r²SCAN+rVV10 run on rock salt AlN with Ga on 33.3% of the cation sites, stress-free, one quasi-random Al32Ga16N48 cell finished: V per cation = 17.20 Å³
r²SCAN+rVV10 run on t-KNbO3(001) (space group P4mm) between Ir-terminated IrAl(001) electrodes in short circuit, tFE = 17 cation layers, NbO2-terminated, IrAl (CsCl type) strained to the FE lattice, sharp interfaces, single domain, layer index starting at the interface at the tail of P (remark: not checked against measurements; the electrode is strained by up to 6.1%) finished: out-of-plane polar cation–anion displacement δz in cation plane 7 = 0.12 angstrom, out-of-plane polar cation–anion displacement δz in cation plane 8 = 0.07 angstrom, out-of-plane polar cation–anion displacement δz in cation plane 9 = 0.12 angstrom, out-of-plane polar cation–anion displacement δz in cation plane 10 = 0.07 angstrom, out-of-plane polar cation–anion displacement δz in cation plane 11 = 0.12 angstrom, out-of-plane polar cation–anion displacement δz in cation plane 12 = 0.07 angstrom
optB88-vdW//rev-vdW-DF2 run on Ni(CH3CH(CH3)NC(CH2)NCH(CH3)CH3) adsorbed on Si-terminated NiSi2(111) (remark: the same calculation in rev-vdW-DF2 missed its lab check) finished: E_form using solid Ni and CH4, NH3 and H2 gases as references = 5.49 eV
HSE06 on r²SCAN geometries run on amorphous ternary oxide containing indium and gallium in a mole ratio of 1 to 2, H atom (neighbours In at 1.90 Å (which has 6 O), In at 1.98 Å (4 O), In at 2.45 Å (5 O); nearest O at 2.39 and 2.57 Å) at an O vacancy holding one H (charge +1; as H on metal; the missing O was bonded to 4 In; nearest metals In at 2.1 Å, In at 2.2 Å, In at 2.3 Å, Ga at 3.3 Å and In at 3.6 Å) (remark: such values missed their lab check, which had only other elements; a learned potential made the glass) finished: ²H quadrupole coupling C_Q (eQV_zz/h) = 0.052 MHz, ηQ = 0.20
PBEsol on r²SCAN geometries run on Ge substituted at the Ta position in non-crystalline Ru50Ta50, mean value over the sites sampled (remark: not checked against measurements; a learned potential made the glass; only 2 sites gave a value) finished: E_sub (vs. bulk Ge and bulk Ta) = 0.06 eV
r²SCAN run on an extra Be atom in hydrogenated amorphous silicon carbonitride (SiCN:H) with 39% H, mean over cells' lowest sites (remark: not checked against measurements; the glass is a bond-switching model) finished: charge-state transition level (0/+2) referenced to the VBM = 0.91 eV
r²SCAN run on tetragonal Al3Nb (I4/mmm), Al_Nb-V_Nb pair, D0_22 structure (remark: not checked against measurements) finished: migration volume in the basal plane = 6.4 Å³, Vineyard attempt frequency in the basal plane = 590 THz, unstable-mode frequency (magnitude) at the saddle point for a jump in the ab plane = 2.9 THz
RPBE on rescaled r²SCAN geometries run on CuAl2 (I4/mcm), free-standing 1.91 nm diameter [001] nanowire, 96 atoms per repeat, as Al64Cu32, 300 K, current along the wire (remark: not checked against measurements; the k-mesh may miscount a channel) finished: ballistic conductance at -0.2 eV relative to the Fermi level = 20.2 G₀, ballistic conductance at -0.1 eV relative to the Fermi level = 21.8 G₀, ballistic conductance at +0.1 eV relative to the Fermi level = 29.1 G₀, ballistic conductance at +0.2 eV relative to the Fermi level = 25.7 G₀